tetragonal HgGaAlTe<sub>4</sub> (space group No. 82) | r2SCAN with spin–orbit coupling | spin-orbit split-off energy: 0.82 eV | magnitude of the valence-band spin splitting: 0.00 meV | SOC-induced conduction-band spin splitting: 0.00 meV | spin-splitting coefficient α<sub>CB</sub>: 0.23 eV Å
Ba4Fe2S4I5 (space group I4/m) | DFT (r2SCAN) | mean local plus induced spin moment per Fe atom: 4.06 Bohr magnetons
hexagonal Sn<sub>2</sub>Mo<sub>15</sub>S<sub>19</sub> (space group No. 176) | DFT (r2SCAN) | volume: 19.9 Å³ per atom
kalicinite (potassium bicarbonate) | hybrid DFT (HSE06) | calculated VBM–CBM gap: 7.20 eV
Ba4AgSn3O12 (space group Im-3m) | DFT (r2SCAN) | maximum spin moment within an atomic sphere: 0.31 Bohr magnetons
orthorhombic Ru<sub>5</sub>RhAl<sub>6</sub> (space group No. 65) | DFT (r2SCAN) | enthalpy of formation: -0.80 eV atom⁻¹
orthorhombic Zn<sub>6</sub>GaAl<sub>5</sub> (space group No. 65) | DFT (r2SCAN) | enthalpy of formation: 0.06 eV atom⁻¹
La2PtZn4Ga3 (space group P-4m2) | DFT (r2SCAN) | volume: 19.4 Å³ per atom
orthorhombic HfIrGa<sub>2</sub> (space group No. 63) | DFT (r2SCAN) | partial DOS of Hf 5d states at E<sub>F</sub> per eV and Hf atom: 0.58 | partial DOS of Ir 5d states at E<sub>F</sub> per eV and Ir atom: 0.35 | partial DOS of Ga 4s states at E<sub>F</sub> per eV and Ga atom: 0.015 | partial DOS of Ga 4p states at E<sub>F</sub> per eV and Ga atom: 0.17
triclinic Cu<sub>2</sub>ZnO<sub>4</sub> (space group No. 2) | DFT (r2SCAN) | enthalpy of formation: -0.89 eV atom⁻¹
tetragonal ScVSi (space group No. 129) | DFT (r2SCAN) | optical absorption per unit volume of a small spherical particle in water between 400 and 700 nm: 15 μm²/μm³ | optical absorption per unit volume of a small spherical particle in water between 700 and 1350 nm: 4.6 μm²/μm³
orthorhombic CuScZrSe<sub>4</sub> (space group No. 74) | DFT (r2SCAN) | interband part of Im ε(ω) at a photon energy of 3 eV: 5.8 | interband part of Im ε(ω) at a photon energy of 5 eV: 7.9
orthorhombic Nb<sub>12</sub>RuSn<sub>3</sub> (space group No. 47) | DFT (r2SCAN) | colour parameter L*: 83 | a* (CIELAB colour): 1 | b*: 5 | CIELAB chroma C*: 5
cubic La<sub>3</sub>MgN (space group No. 221) | r2SCAN+rVV10 | interband part of Im ε(ω) at a photon energy of 0.5 eV: 38 | interband part of Im ε(ω) at a photon energy of 0.75 eV: 17 | interband part of Im ε(ω) at a photon energy of 1 eV: 8.9 | interband part of Im ε(ω) at a photon energy of 1.25 eV: 15 | interband part of Im ε(ω) at a photon energy of 1.5 eV: 20 | interband part of Im ε(ω) at a photon energy of 2 eV: 16
trigonal MgCdTe<sub>2</sub> (space group No. 156) | r2SCAN+rVV10 | shortest Cd–Te bond length: 2.75 angstrom | shortest Mg–Te bond length: 2.80 angstrom
tetragonal Ti<sub>8</sub>CoNi<sub>3</sub> (space group No. 123) | DFT (r2SCAN) | maximum ρλ over the transport axes: 45.6 ×10⁻¹⁶ Ω m²